Crystal & Space group & Case & Functional & Result \\
\hline
Pb$_{2}$HgS$_{3}$(001) & C2/m & 12.0 Å slab & PBEsol & computed energy band gap 0.53 eV \\
HfGaAl & P4/nmm & - & r2SCAN & formation energy per atom -0.45 eV per atom \\
MgCd$_{2}$Se$_{2}$Te & P3m1 & - & HSE06 & cell length a 4.401 angstrom; unit cell dimension c 10.76 angstrom; calculated density 4.919 g/cm³; mean distance to the closest neighbouring atom 2.650 angstrom; min. internuclear distance 2.573 angstrom \\
Cd$_{4}$HgSeTe$_{4}$ & I$\bar{4}$ & - & PET-OMat-S+D3(BJ) (machine-learned potential) & bulk modulus 41 GPa \\